Task: estimate the r2SCAN+rVV10 result for triclinic K2Zn(NH2)4 (space group P-1, No. 2).
Answer: net spin moment 0.00 μ_B/atom

Task: estimate the r²SCAN result for wurtz-stannite Ag2CdGeS4.
Answer: formation energy per atom -0.45 eV per atom

Task: estimate the HSEsol result for orthorhombic BaCdSe2 (space group Pnma, No. 62).
Answer: computed Eg 2.07 eV

Task: estimate the r2SCAN+rVV10 result for NaCl-type LaSe.
Answer: formation energy per atom -2.27 eV per atom
Measurements on it find a formation enthalpy of -398.5 kJ/mol (298.15 K, derived from measured atomisation enthalpy, Knudsen effusion mass spectrometry).

Q: What does Boltzmann equation in r2SCAN give for GdAgTe2 (space group P-421m)?
A: The Wigner coherence term as a fraction of the total lattice thermal conductivity at 300 K (r2SCAN, Boltzmann transport) is 15.82 % and the average frequency-normalised phonon linewidth at 300 K (Boltzmann transport, r2SCAN) is 5.96 %.

Task: estimate the isotropic Eliashberg theory in r2SCAN result for orthorhombic Pd2Zn (space group Pnma, No. 62).
Answer: r2SCAN superconducting transition temperature from isotropic Eliashberg theory including any spin-orbit correction 0.0 K

Q: What does r²SCAN give for Pb3CdNb2O9 (space group Cm)?
A: The average volume per atom is 14.7 Å³/atom.

Q: What does r²SCAN give for Nd2Co3Al9 (space group Cmcm)?
A: The intrinsic resistivity at 300 K is 51.1 uOhm cm.